Computed values

At the HSE06 level, S on O's site next to W on Hf's site in monoclinic HfO2 (P21/c) (charge +1, spin 1/2, on the O site with 4 Hf at a mean 2.20 Å, about C1 symmetry, nucleus: W with 6 O at 1.86 to 2.37 Å and 1 S at 2.27 Å, part of the defect and with the most spin) (remark: transition-metal guests' couplings missed their lab check; much of the isotropic part may be the PAW potential's error; the PAW potential made test molecules' isotropic parts too large; the orbital term is left out, and may be large; the isotropic part lacks core polarization; in a test radical the isotropic part was over 25% off the all-electron value) shows a principal ¹⁸³W hyperfine coupling constant (smallest in magnitude) of -96.0 MHz, an intermediate-magnitude principal value of A(¹⁸³W) of -190 MHz and a ¹⁸³W principal hyperfine coupling constant of largest magnitude of -206 MHz.

At the HSE06 level, a tungsten substitutional on hafnium adjacent to a lanthanum substitutional on zirconium in HfZrO₄ (HZO) (#7) (polar orthorhombic phase, Hf and Zr in alternate (001) planes, charge -1, spin 1, about C1 symmetry, nucleus: W with 7 O at 1.93 to 2.26 Å, part of the defect and with the most spin) (remark: transition-metal guests' couplings missed their lab check; much of the isotropic part may be the PAW potential's error; the PAW potential made test molecules' isotropic parts too large; the orbital term is left out, and may be large; the isotropic part lacks core polarization; in a test radical the isotropic part was over 25% off the all-electron value) shows a principal ¹⁸³W hyperfine coupling constant (smallest in magnitude) of -160 MHz, an intermediate-magnitude principal value of A(¹⁸³W) of -185 MHz and a ¹⁸³W principal hyperfine coupling constant of largest magnitude of -192 MHz.